DFT results

Calculations on HgZnSiSe2S2 in P-4, No. 81 ((110) biaxial strain, ε = -3%) with PBE0 yield a theoretical minimum vertical band gap of 2.978 eV.

With LAK, we obtain for Cd5Zn3S7Se in R3m, No. 160 a theoretical minimum vertical band gap of 1.905 eV.